DFT results

beta-tridymite SiO2 (P63/mmc) by B1WC => theoretical band gap 7.21 eV [measured: SiO2 (amorphous): band gap = 8.8 eV (photoconductivity threshold taken as the gap)]
CaZn<sub>2</sub>Si<sub>2</sub> (I4/mmm) by WC => theoretical band gap 0.00 eV
La<sub>2</sub>NiAs (Pnma) by BEEF-vdW => theoretical band gap 0.00 eV
Hf<sub>2</sub>TeSeH<sub>2</sub>Br<sub>2</sub> (Pm) by GW (G0W0@r2SCAN) => theoretical band gap 2.58 eV